Computed values

r2SCAN ΔSCF on r2SCAN+rVV10 geometries run on bare (0001)-oriented cobalt surface, C atom (in C8H10O2Ru; bonded to 2 H, C and Ru; one of 2 alike) of the adsorbed product of the step Ru(dmbd)(CO)3 → Ru(dmbd)(CO)2* + CO* (dmbd = 2,3-dimethylbutadiene), at a coverage of 1.19/nm² (remark: not checked against measurements; the product may have lower forms) finished: core-level C 1s binding-energy shift (relative to C bonded to 2 H, C and Ru in gaseous Ru(dmbd)(CO)3, after adding the adsorbate-free surface's work function) = -1.39 eV, initial-state part of the C 1s shift (relative to C bonded to 2 H, C and Ru in gaseous Ru(dmbd)(CO)3, after adding the adsorbate-free surface's work function) = 0.75 eV, final-state (screening) part of the C 1s shift (relative to C bonded to 2 H, C and Ru in gaseous Ru(dmbd)(CO)3, after adding the adsorbate-free surface's work function) = -2.14 eV
ωB97M-V/SMD//B3LYP-D4 with no outer waters run on aqueous [SbF₃(OH)₃]⁻ ion, octahedral, S = 0 finished: lowest Sb–F WBI = 0.46, Sb–F Wiberg bond index (highest value) = 0.47, Sb–hydroxido Wiberg BO = 0.62
HSE06 on r2SCAN geometries run on a-InGaZnO₄ (cooling rate 3 K/ps), Zn atom (neighbours O at 1.95, 2.00, 2.02 and 2.12 Å; nearest metal Zn at 2.80 Å; 1.88 Å from the defect) at an O vacancy (charge +1; the missing O was bonded to 1 In, 1 Ga and 2 Zn; nearest metals Ga at 1.8 Å, Zn at 1.9 Å, In at 2.5 Å, Zn at 2.8 Å and Ga at 3.6 Å) (remark: a learned potential made the glass; it may ionize in a larger cell; this form is never the stable one in HSE06) finished: site-projected s spin magnetisation (PAW sphere) = 0.011 electrons, α minus β p-electron population in the atom's PAW sphere = 0.009 electrons, d-orbital spin population in the atom's PAW sphere = 0.010 electrons
scalar-relativistic MP2 run on two-atom system of uncharged S and Fe in free space, lowest electronic state found, relative to the separated-atom limit (remark: not checked against measurements) finished: interaction energy at a separation of 1.1 Å = 32.92 eV, interaction energy at a separation of 1.4 Å = 5.635 eV, interaction energy at a separation of 1.5 Å = 2.455 eV, interaction energy at a separation of 1.6 Å = -0.010 eV, interaction energy at a separation of 1.8 Å = -2.277 eV
r2SCAN+rVV10 run on bare W(110), triethylaluminium adsorbed on a full inhibitor layer of aniline (bound by aniline → C6H6N* + ½ H2; 2.0 per nm²), 1.48 nm² cell (remark: not checked against measurements; the inhibitors move aside, over an unknown barrier) finished: molecular ΔE_ads (negative for binding) = -2.08 eV
optB88-vdW//rev-vdW-DF2 run on the reaction CNH* → NH* + C* on Rh(111) (remark: the same calculation in rev-vdW-DF2 missed its lab check) finished: energy barrier for the surface reaction from the adsorbed initial state = 1.55 eV
r2SCAN with HSE06 band edges run on ZrO2 in Pca21, interstitial Pd (remark: a lower state may be missing; less sure for a partly filled d or f shell; an unsure finite-size correction; the host's gap may be too narrow) finished: transition level (2+/4+) above Ev = 1.29 eV, transition level (2+/4+) below Ec = 4.20 eV
r²SCAN run on P21/c ZrO₂ with 12.5% of the cations replaced by Ti, lattice-matched to the polar phase's (001) plane under -2% biaxial strain, own minimum-energy orientation, cation disorder from a single Zr₂₈Ti₄O₆₄ SQS (remark: not checked against measurements) finished: ⟨ε^S⟩, static relative permittivity = 21.8, out-of-plane static permittivity at fixed strain, long axis along the film normal and twofold axis in plane = 17.5, ⟨ε∞⟩ = 5.12, lowest eigenvalue of the clamped static dielectric tensor = 16.9, intermediate principal component of the static permittivity tensor (clamped) = 23.9, maximum principal static dielectric constant, strain-clamped = 24.7
HISS + one-dimensional multiphonon theory with HSE06 coupling run on baddeleyite-type HfO₂, Pd atom occupying a Hf lattice site (PdHf), spin state with total moment 2 μB for defect charge +2 and 1 μB for defect charge +1 (remark: the host also self-traps holes; such values missed their lab check badly, and real capture can be far faster) finished: direct multiphonon hole capture cross-section at 300 K, charge state +1 = 6.8e-18 cm²
r2SCAN + T-matrix and Boltzmann transport run on 3C-SiC in F4̄3m, #216, F atom occupying a C lattice site (FC), 1×10²⁰ cm⁻³ defects in the +1 charge state, F displaced from the lattice site on relaxation, without phonon–carrier scattering (remark: this method missed its lab check on dopants that give free carriers; the defect's scattering is probably a little low; its structure depends on the supercell's size) finished: mode-averaged phonon-defect scattering rate at 2 THz with only the interatomic force constants (IFCs) perturbed = 0.48 ns⁻¹, mode-averaged phonon-defect scattering rate at 3 THz with only the interatomic force constants (IFCs) perturbed = 3.5 ns⁻¹, mode-averaged phonon-defect scattering rate at 4 THz with only the interatomic force constants (IFCs) perturbed = 21 ns⁻¹, mode-averaged phonon-defect scattering rate at 6 THz with only the interatomic force constants (IFCs) perturbed = 230 ns⁻¹, mode-averaged phonon-defect scattering rate at 8 THz with only the interatomic force constants (IFCs) perturbed = 140 ns⁻¹, mode-averaged phonon-defect scattering rate at 12 THz with only the interatomic force constants (IFCs) perturbed = 100 ns⁻¹
DD-PBE0 run on interstitial oxygen in amorphous indium zinc oxide (In:Zn = 5:1), at a site where it rests at charge 0 as a peroxide ion, with O bonded to Zn at 1.98 Å, Zn at 2.05 Å, In at 2.22 Å, and O bonded to Zn at 2.01 Å, In at 2.42 Å, In at 2.44 Å, Fermi level at the conduction band minimum, against ½O2 (remark: a learned potential made the glass; not checked against measurements, and a related check on crystals missed; one site in one model; includes a lasting rearrangement of the glass) finished: charged-state formation energy (q = -2) = -0.74 eV
HSE run on nickel adatom on free-standing monolayer hexagonal BN (remark: not checked against measurements) finished: binding energy of the free neutral atom to the sheet (positive if bound) = 0.15 eV
GGA-PBEsol run on the (33-61) twin boundary in WC-type TaN (remark: not checked against measurements; the cut leaves faces that lie above the crystal's plain ones) finished: work of separation (W_sep) = 4.55 J/m^2
r2SCAN+rVV10 run on amorphous phase of Si₂N₂O, reaction Si-O + HBr → Si-Br + H-O of one molecule with one Si-O bond, at the product geometry following scission of a representative 1.6 Å bond in a 145° Si–O–Si linkage, attacked Si originally attached to 3 O and 1 N, leaving-group O to 2 Si (remark: a learned potential made the glass; other bonds change too; the attacked bond doesn't fully break) finished: d(Si–O) between the attacked and leaving atoms = 1.94 angstrom, Si–Br distance (attacked atom to the molecule's Br) = 2.30 angstrom, Br(molecule)–H(transferred) distance = 3.52 angstrom, distance d(O–H) between the leaving and transferred atoms = 0.99 angstrom
r2SCAN on r2SCAN+rVV10 geometries run on bare (0001)-oriented ruthenium surface, Si atom (in C3H9Si; bonded to 3 C, and to 3 Ru of the surface) of reacted SiHMe3 (split into C3H9Si (on Ru) and H (on Ru)), at a coverage of 0.99/nm² (remark: other products may be lower) finished: Si Bader charge (ground state) = 2.13 e, Bader charge of Si with the core hole (hole charge included) = 1.15 e, Bader electron gain ΔN of the adsorbate in response to core ionization (overestimates the transferred charge) = 1.02
r2SCAN+rVV10 run on single Sr atom on unsupported monolayer hexagonal BN with a six-atom ring hole passivated by 6 H, one per rim atom, as adsorbed finished: electrons lost by Sr according to Bader charge analysis = 0.26 e, Hirshfeld spin moment of Sr = 0.00 Bohr magnetons, total magnetisation = 0 Bohr magnetons, shortest strontium–nitrogen distance = 3.01 angstrom
GGA-PBEsol run on otherwise H-passivated (110) surface of Si, band of the Ge-Si stretch of SiH3 bonded to Ge (mixed with the motion of the slab's own bonds; one mode per cell) at the reacting site after the step SiH4(g) → SiH3* + H* (at two bonded surface atoms (bare Ge and bare Ge)), cell area 1.3 nm² (remark: not checked against measurements; the product may have lower forms; rough, from few k-points) finished: in-plane infrared intensity Ix + Iy per cell = 0.3 km/mol
optB88-vdW//r2SCAN+rVV10 run on OH-terminated amorphous Al₂O₃ (7.2 OH nm⁻²), reaction SiH4 → SiH3* + H*, 1.11 nm² supercell (remark: r2SCAN+rVV10 missed its lab check on barriers; one patch of a glass that a learned potential made; the slab has a lower form) finished: ΔE‡ relative to the separated reactants = 0.53 eV
RPBE on rescaled r2SCAN geometries run on Ir-Al compound IrAl in Pm3̄m, #221, free-standing (111) nanofilm (thickness 0.78 nm), 9 atomic planes thick, aluminum outermost on each side finished: electronic density of states at the Fermi energy, N(EF) = 0.392 states/(eV atom)
ωB97M-V//ωB97X-D3(BJ) run on gaseous WF6, name: tungsten hexafluoride (remark: not checked against measurements) finished: vertical ionization energy = 15.59 eV, first adiabatic ionization energy = 13.79 eV, electron affinity (vertical) = 2.67 eV, EA_ad = 3.20 eV, E(neutral) − E(anion) at the anion's equilibrium geometry = 3.78 eV
r2SCAN-D4//ωB97X-D3(BJ) run on electron-induced heterolytic cleavage GeCl₃(O₂CH) → GeCl₂(O₂CH)⁺ + Cl⁻ in the gas phase (remark: not checked against measurements) finished: minimum energy thermochemically required for the reaction at 0 K = 7.82 eV
RPBE run on Au in Fm-3m, in shear on (110) along [001], other stresses relaxed (remark: the same calculation in r2SCAN missed its lab check; in r2SCAN an instability sets in before the peak) finished: ideal shear strength (ISS) taken as the first peak in true stress = 1.96 GPa
HSE06 on r2SCAN+rVV10 geometries run on perovskite SrTiO₃ with 1 Ti replaced by Al and 1 O by F in a supercell of 4 formula units, most stable arrangement identified, P4 cell fully relaxed at 0 GPa (remark: not checked against measurements) finished: calculated bandgap energy = 3.1 eV
transition-state theory on PBE0-D3(BJ) run on gas-phase reaction Te(NiPr2)2 → TeH(NiPr2) + iPrN=CMe2 (remark: not checked against measurements) finished: base-10 logarithm of the high-pressure limiting rate constant (in s⁻¹) at 200 °C = -6.1, base-10 logarithm of the high-pressure limiting rate constant (in s⁻¹) at 300 °C = -2.7, base-10 logarithm of the high-pressure limiting rate constant (in s⁻¹) at 400 °C = -0.3
a mean-field microkinetic model on rev-vdW-DF2 (worse than guessing on published processes) run on thermal ALD of RhSi on Si-terminated MnP-type RhSi(011) (b < a < c) using Rh(CH₂CHCH₂)(CO)₂ followed by Si₂H₆, doses: 10 Pa for 2 s then 100 Pa for 10 s, with 5 s purges (remark: this model missed its lab check; growth from the precursor alone may be false; the model has no sink for the precursor's carbon, so any that stays limits growth; self-limited growth, with solid SiC favoured) finished: net Rh growth per cycle at 200 °C = 2.4 atoms/nm², net Si growth per cycle at 200 °C = 3.2 atoms/nm²
ωB97M-V//ωB97X-D3(BJ) run on gaseous La(SiH3)Cl2, name: dichloro(silyl)lanthanum (remark: not checked against measurements) finished: vertical ionization energy = 8.53 eV, first adiabatic ionization energy = 7.71 eV, electron affinity (vertical) = 1.33 eV, EA_ad = 1.51 eV, E(neutral) − E(anion) at the anion's equilibrium geometry = 1.60 eV
transition-state theory on r2SCAN+rVV10 run on clean (100) surface of TiN, bis(tert-butylimido)bis(dimethylamido)molybdenum adsorbed, 1.78 nm² supercell (remark: not checked against measurements) finished: Arrhenius activation energy of molecular desorption at 250 °C = 4.30 eV, log10(A_des / s⁻¹) for molecular desorption at 250 °C = 24.7, log10 of the rate coefficient for molecular desorption in s⁻¹ at 150 °C = -26.5, log10 of the rate coefficient for molecular desorption in s⁻¹ at 250 °C = -16.7, log10 of the rate coefficient for molecular desorption in s⁻¹ at 350 °C = -10.1, log10 of the rate coefficient for molecular desorption in s⁻¹ at 450 °C = -5.3
LAK run on oxygen vacancy in a stack of (001)-oriented monoclinic HfO₂ between two Ti₃AlC(001) electrodes, in m-HfO₂, 7.5 Å from the outermost atomic plane of the electrode at interface 2, coordinated by 3 Hf, 7.5×10¹³ cm⁻² (remark: one site in one model) finished: equilibrium defect charge state at the electrode's Fermi level = 0.00 e, number of electrons donated to the metal gate by the defect, Bader partitioning = 0.01
harmonic transition-state theory on rev-vdW-DF2 run on dissociation of adsorbed CH₃NH into CH₃N* and H* on Si-terminated NbSi₂(101̄2) (remark: this method missed its lab check on barriers) finished: 200 °C forward rate constant, log10(k/s⁻¹) = 3.0, 300 °C forward rate constant, log10(k/s⁻¹) = 4.9, 400 °C forward rate constant, log10(k/s⁻¹) = 6.2, log10 kb (s⁻¹ per site, unit coverages) at 300 °C = 2.2
r2SCAN molecular dynamics run on α-quartz SiO2(0001) with 9.7 geminal silanols per nm², recoil ejection of Si(OH)2 from the surface, individual trajectory after a 17.04 eV surface-normal kick toward the vacuum on Si(OH)₂ as a whole, linked to the slab by 2 Si–O bonds, its Si located 1.00 Å below the uppermost atom, 1.44 nm² cell at 0 K (remark: may be off, as the trajectory didn't conserve energy well) finished: atomic-sphere magnetic moment of the Si(OH)₂ group at t = 7.45 fs = 0.00 Bohr magnetons, atomic-sphere magnetic moment of the Si(OH)₂ group at t = 16.48 fs = 0.00 Bohr magnetons, atomic-sphere magnetic moment of the Si(OH)₂ group at t = 26.6 fs = 0.00 Bohr magnetons, atomic-sphere magnetic moment of the Si(OH)₂ group at t = 42.45 fs = 0.00 Bohr magnetons, atomic-sphere magnetic moment of the Si(OH)₂ group at t = 72.28 fs = 0.00 Bohr magnetons, atomic-sphere magnetic moment of the Si(OH)₂ group at t = 119.58 fs = 0.00 Bohr magnetons
ωB97M-V//ωB97X-D3(BJ) run on the gas-phase ion-pair formation e⁻ + TaCl4(SMe) → TaCl4⁺ + SMe⁻ + e⁻ (remark: not checked against measurements) finished: minimum energy thermochemically required for the reaction at 0 K = 8.06 eV
r2SCAN + Boltzmann transport with a constant mean free path run on Zr3Cu2Zn in Fd-3m, r2SCAN structure (remark: this method missed its lab check; the bands' parts of the mean Hall coefficient nearly cancel, so unequal scattering could change even its sign) finished: apparent carrier concentration from the magnitude of the mean Hall coefficient at 295 K = 5.27 ×10²² cm⁻³, Hall mobility per nm of mean free path at 295 K = 0.645 cm²/(V s)